O₃PtSr (No. 148), (11-20)-oriented surface, d_slab = 8.3 Å
functional: HSE06
electron affinity χ: 3.2 eV

indium phosphide (No. 136), (001)-oriented surface, d_slab = 10.4 Å
functional: r²SCAN
electron affinity χ: 4.3 eV
measured: InP (F-43m): electron affinity 4.38 eV (p-type)

Cu₂Rh (No. 164), (0001)-oriented surface, d_slab = 18.8 Å
functional: BLYP
work function Φ: 4.7 eV

ordered Ta₂Se₀.₂₅S₀.₇₅ (No. 107)
functional: rev-vdW-DF2
enthalpy of formation: -0.6 eV atom⁻¹